First-principles data

Calculations on an N atom (bonded to 2 H and N, and to Si of the surface) of intact adsorbed N2H4 on dehydrated amorphous SiO2 surface exposing strained silicon atoms and bearing 1.4 free OH groups per square nanometer (surface concentration Γ = 0.69 nm⁻²) with r2SCAN ΔSCF on r2SCAN+rVV10 geometries (remark: its lab check passed, but had no case like this; one small patch, and a learned potential made the glass; the surface is metastable, as it has a lower form) yield a N 1s core-electron binding energy (CEBE) from the adsorbate-free substrate's vacuum level on a scale anchored to one measured line of 408.45 eV.
With DFT (r2SCAN), we obtain for B on a lattice site next to a C interstitial in diamond cubic Si (charge 0, C2v symmetry, local vibrational mode: the 4th highest of 4) a harmonic frequency ω of 528 cm-1, a harmonic frequency with ¹³C substituted for ¹²C at the defect C atom of 525 cm-1 and an ω_harm (defect B: ¹¹B → ¹⁰B) of 533 cm-1.